{"formula": "Rb3KNa2Li2Te4", "sg": "Fmm2, #42", "xc": "HSE", "mean Rb–neighbor distance (9 nearest neighbors) [angstrom]": 3.748}
{"formula": "RbK3C4O4", "sg": "Amm2, #38", "xc": "HSE", "mean Rb–neighbor distance (9 nearest neighbors) [angstrom]": 2.941}